Calculated properties

## a-Al<sub>2</sub>O<sub>3</sub> slab with 7.2 surface OH per nm², MoOCl4 adsorbed on a full inhibitor layer of aniline (bound by aniline + OH* → C6H6N* + H2O; 4.5 per nm²), less one molecule per cell,, simulation cell cross-section 1.11 nm²
transition-state theory on rev-vdW-DF2//r2SCAN+rVV10 results
remark: not checked against measurements; one patch of a glass that a learned potential made; the slab has a lower form; with estimated vibrations
Arrhenius E<sub>des</sub> for intact molecular desorption at 400 °C: 0.87 eV
log10 of the molecular desorption rate constant in s⁻¹ at 250 °C: 9.1
log10 of the molecular desorption rate constant in s⁻¹ at 400 °C: 11.0
log10 of the molecular desorption rate constant in s⁻¹ at 550 °C: 12.1

## dissociative electron attachment to gas-phase SiH<sub>2</sub> yielding SiH⁻ + H
PBE0-D3(BJ)//ωB97X-D3(BJ) results
remark: not checked against measurements
thermodynamic threshold energy at 0 K: 1.74 eV

## single B_Si defect 6.1 Å beneath the Si-terminated CoSi<sub>2</sub>(111) surface
BEEF-vdW on rescaled rev-vdW-DF2 geometries results
remark: the same calculation in rev-vdW-DF2 missed its lab check on pure metals; the thin clean slab is slightly more stable with its upper planes slid; a whole plane shifted sideways, so it may depend on the slab's size
substitutional incorporation energy (B source: gaseous BH<sub>3</sub> minus 3/2 H<sub>2</sub>, Si sink: crystalline Si): 0.56 eV

## bare Mo(110), reaction AlMe2(OiPr) → AlMe(OiPr)* + Me* (AlMe2(OiPr) = isopropoxodimethylaluminium), 1.12 nm² cell
optB88-vdW//r2SCAN+rVV10 results
remark: r2SCAN+rVV10 missed its lab check on barriers; a higher saddle may lie on the way
E<sub>TS</sub> − E(separated reactants): -2.57 eV
largest barrier from any local minimum along the path: 0.07 eV

## splitting of SiH<sub>3</sub>N(CH<sub>3</sub>)<sub>2</sub>* into N(CH<sub>3</sub>)<sub>2</sub>* and SiH<sub>3</sub>* on the Mo<sub>5</sub>Si<sub>3</sub>(110) surface with silicon as the outermost layer
harmonic transition-state theory on optB88-vdW//rev-vdW-DF2 results
remark: the same calculation in rev-vdW-DF2 missed its lab check on barriers; further bonds break past the saddle
log10 of the forward rate constant in s⁻¹ at 200 °C: 6.3
log10 of the forward rate constant in s⁻¹ at 300 °C: 7.2
log10 of the forward rate constant in s⁻¹ at 400 °C: 7.9
log10 of the backward rate constant in site⁻¹ s⁻¹ at 300 °C and unit coverages: 0.0
log10 of the reaction probability per incident gas molecule at 300 °C: 0.0

## free pair of neutral sodium and indium atoms, lowest-energy state found, with respect to the isolated atoms
scalar-relativistic Hartree-Fock results
remark: not checked against measurements
pair interaction energy at an interatomic distance of 0.2 Å: 9787.5 eV
pair interaction energy at an interatomic distance of 0.25 Å: 6017.6 eV
pair interaction energy at an interatomic distance of 0.3 Å: 3967.6 eV
pair interaction energy at an interatomic distance of 0.35 Å: 2771.2 eV
pair interaction energy at an interatomic distance of 0.4 Å: 1989.1 eV
pair interaction energy at an interatomic distance of 0.45 Å: 1438.2 eV

## the gas-phase dissociative electron attachment e⁻ + Sb(vinyl)3 → Sb(vinyl)2 + C2H3⁻
CCSD(T)//ωB97X-D3(BJ) results
remark: not checked against measurements
thermodynamic threshold energy at 0 K: 2.07 eV

## a-In-Zn-O (cation ratio In:Zn = 1:2), O atom (bonded to 3 In and 1 Zn at 2.02 to 2.20 Å), defect-free, melt-quenched sample 2
r2SCAN results
remark: such values missed their lab check; a learned potential made the glass
¹⁷O quadrupole coupling C_Q (eQV_zz/h): -2.13 MHz
η (EFG): 0.14

## amorphous In-Zn oxide (In:Zn = 1:5), O atom (bonded to 1 In and 4 Zn; to 4 Zn without the defect; 3.43 Å from the defect) at an O vacancy holding one H (charge -1; as H on metal; the missing O was bonded to 4 Zn; nearest metals Zn at 1.8 Å, Zn at 1.9 Å, Zn at 2.4 Å, Zn at 2.6 Å and Zn at 3.2 Å)
r2SCAN results
remark: not checked against measurements; a learned potential made the glass; it may ionize in a larger cell; metals trap two of the electrons, and in HSE06 such forms are almost never as stable as charge +1; without the cell's charged background, about 0.2 eV higher per unit of positive charge; with the core hole its sign may differ
initial-state contribution to the O 1s binding energy shift from the average over O atoms in the defect-free film: -0.13 eV
initial-state contribution to the O 1s binding energy shift, referenced to the same atom with no defect present: -0.20 eV

## gaseous AsCl3, name: arsenic trichloride
ωB97X-D3(BJ) results
harm. freq. (mode 1/6, ascending): 157 cm⁻¹
harm. freq. (mode 2/6, ascending): 158 cm⁻¹
harm. freq. (mode 3/6, ascending): 202 cm⁻¹
harm. freq. (mode 4/6, ascending): 416 cm⁻¹
harm. freq. (mode 5/6, ascending): 416 cm⁻¹
harm. freq. (mode 6/6, ascending): 442 cm⁻¹

## bare W(110), reaction [S]* + AlCl3 → Cl* + [S]AlCl2* at a full inhibitor layer of butanethiol (bound by BuSH → C4H9* + S* + ½ H2; 2.7 per nm²), 1.48 nm² cell, gas at 10 Pa
transition-state theory on rev-vdW-DF2//r2SCAN+rVV10 results
remark: not checked against measurements; an unconfirmed saddle; with estimated vibrations
log10(k/s⁻¹) from the adsorbed state at 250 °C: -1.5

## polar Pca2₁ ZrO<sub>2</sub> containing Sb on 12.5% of cation sites together with compensating O-site vacancies on 3.12% of O sites, fully relaxed, single Zr<sub>28</sub>Sb<sub>4</sub>O<sub>62</sub> SQS
r2SCAN+rVV10 results
average effective coordination number of Sb: 4.6
average length of bonds to Sb: 2.140 Å
average effective coordination number of Zr: 6.4
average length of bonds to Zr: 2.136 Å
average effective coordination number of O: 3.2
average length of bonds to O: 2.136 Å